Calculated properties

Task: estimate the RPBE//rev-vdW-DF2 result for the reaction Al(CH3CH(CH2)CH3)3* + ScCp2Cl* → Al(CH3CH(CH2)CH3)3Cl* + ScCp2* on Al/Sc-terminated Al3Sc(111) (remark: the path may rise further; only an estimate, as no saddle converged).
Answer: ETS − EIS, with the reactants adsorbed separately as the initial state 0.80 eV

Q: What does rev-vdW-DF2 give for the MoO₂(CH₃)Cl adsorbate on Mo(321)?
A: The longest C–H bond in the adsorbed species is 1.16 Å, the Mo–Cl bond length in the adsorbate is 2.55 Å and the longest Mo–O bond in the adsorbed species is 2.19 Å.

Q: What does PBE0-D3(BJ)//ωB97X-D3(BJ) give for the gas-phase ligand exchange Rh(C2H4)2Cp + AlH3 → RhH(C2H4)2 + AlH2Cp (remark: not checked against measurements)?
A: The H(TS) − ΣH(isolated starting reactants) at 298 K for step 1 of 2 on the singlet path is 9.0 kJ/mol.

Q: What does DFT-PBEsol give for Al on N's site in a stack of monoclinic HfO2(001) between TiN(111) electrodes (in the electrode's outer plane at interface 1, at a site bonded to 6 Ti, 6.3×10¹³ per cm²) (remark: one site in one model; the defect moves or rebonds away from this site)?
A: The QTAIM atomic charge of Al is 0.68 e.

Task: estimate the LAK on r²SCAN geometries result for a Ga atom (bonded to 4 O and 1 H; to 5 O without the defect; 1.75 Å from the defect) at an O vacancy holding two H (charge 0; as two H on metals; the missing O was bonded to 2 In, 1 Ga and 1 Zn; nearest metals Ga at 2.2 Å, Zn at 2.2 Å, In at 2.2 Å, In at 2.3 Å and In at 3.6 Å) in amorphous 10:1:1 indium-gallium-zinc oxide (remark: such values missed their lab check; a learned potential made the glass).
Answer: ⁷¹Ga NMR quadrupolar coupling parameter C_Q 14.2 MHz

Q: What does DFT (r2SCAN) give for the B(Si)-C(Si) complex in β-silicon nitride (charge 0, C1 symmetry, atom: the defect's B, with 4 N as neighbours)?
A: The largest principal self-force constant with all other atoms frozen is 26.0 eV/Å², the second-largest eigenvalue of the single-atom Hessian (all other atoms frozen) is 21.5 eV/Å² and the self-force constant along the softest principal axis with the rest of the lattice frozen is 11.9 eV/Å².

Q: What does ωB97M-V//ωB97X-D3(BJ) give for the gas-phase dissociation ZnMe2(NHMe2)⁺ → ZnMe2 + HNMe2⁺ (remark: not checked against measurements)?
A: The D(0 K) is 0.99 eV.

Task: estimate the ωB97M-V//ωB97X-D3(BJ) result for SbF₅⁺ → F⁺ + SbF₄ in the gas phase (remark: not checked against measurements).
Answer: D(0 K) 7.73 eV

Q: What does DFT (r2SCAN) give for an O atom (bonded to 2 In, 1 Ga and 1 Zn; 3.03 Å from the defect) at an O vacancy (charge +2; the missing O was bonded to 2 In and 1 Zn; nearest metals In at 2.5 Å, Zn at 2.6 Å, In at 2.7 Å, Ga at 3.3 Å and Ga at 3.6 Å) in low-density amorphous structure of InGaZnO₄ at 4.75 grams per cubic centimetre (remark: such values missed their lab check; a learned potential made the glass; the structure isn't a minimum in HSE06; includes a lasting rearrangement of the glass; the sign means little, as η is near 1)?
A: The ¹⁷O QCC (C_Q) is 3.32 MHz and the η (EFG) is 0.96.

Task: estimate the CCSD(T)//PBE0-D3(BJ) result for the gas-phase reaction B(NMe2)(OiPr)2 → B(NMe2)(OiPr) + OiPr (remark: not checked against measurements).
Answer: enthalpy of bond dissociation at 298 K 540.3 kJ/mol

Task: estimate the HSE06 + transition-state theory with r²SCAN prefactors result for H_i in a-In-Ga-Zn-O (In:Ga:Zn = 2:2:1) (sample #8, 168 atoms) (remark: a learned potential made the glass; the activation energy is too high, to judge by measurements).
Answer: Arrhenius Ea of defect diffusivity D, charge +1, 100–400 °C 1.30 eV and log10 D0 (cm²/s), q = +1, 100–400 °C -0.8

Q: What does transition-state theory on HSE06-D3(BJ)//r²SCAN+rVV10 give for the reaction O-H* + O-Sn(NMe2)3* → (O)2Sn(NMe2)2* + HNMe2 (later ligand exchange; following O-H* + Sn(NMe2)4 → O-Sn(NMe2)3* + HNMe2; the grafted Sn is bonded to one O and one OH of the surface) on hydroxylated β-Ga₂O₃ substrate, (010) face, OH site density 5.8 nm^-2 (terminal) and 5.8 nm^-2 (bridging) (1.37 nm² simulation cell) (remark: r2SCAN+rVV10 missed its lab check on barriers; a higher saddle may lie on the way; the products lie above the transition state)?
A: The log₁₀ of the first-order rate constant for crossing the barrier from the start of the path, in s⁻¹, at 100 °C is 10.1, the log₁₀ of the first-order rate constant for crossing the barrier from the start of the path, in s⁻¹, at 200 °C is 10.6, the log₁₀ of the first-order rate constant for crossing the barrier from the start of the path, in s⁻¹, at 300 °C is 10.9 and the log₁₀ of the first-order rate constant for crossing the barrier from the start of the path, in s⁻¹, at 400 °C is 11.1.

Task: estimate the ωB97X-D3(BJ) result for the gas-phase silylation WH2Cp2 + SiH4 → WH2(SiH3)Cp + CpH.
Answer: singlet TS entropy with respect to the isolated reactants (step 1 of 2, 298 K, 1 bar) -142.9 J/(mol K) and ΔZPVE (TS minus isolated reactants, singlet PES, step 1 of 2) 6.2 kJ/mol

Task: estimate the r²SCAN+rVV10 on rescaled r²SCAN geometries result for interstitial P in RuAl in Pm-3m (under 1 bar each of PH3 and H2, if no compound forms) (remark: not checked against measurements).
Answer: log10 of the phosphorus solubility (atoms per host atom) at 100 °C -35.3, log10 of the phosphorus solubility (atoms per host atom) at 400 °C -19.4 and log10 of the phosphorus solubility (atoms per host atom) at 800 °C -11.9

Q: What does r²SCAN+rVV10 give for a fully strained (unrelaxed in-plane) epitaxial Ru layer on Hf(0001)?
A: The biaxial misfit strain relative to the film's own hcp (0001) plane (tensile positive) is 18.2 %.

Task: estimate the rev-vdW-DF2 result for a 5-layer stack of MoS2 in AbA BcB CaC AcA CaC stacking (site order: bottom to top, uppercase = anion) (remark: not checked against measurements).
Answer: Ev vs. top-surface vacuum level -5.557 eV and E_CBM w.r.t. the vacuum above the top surface -4.621 eV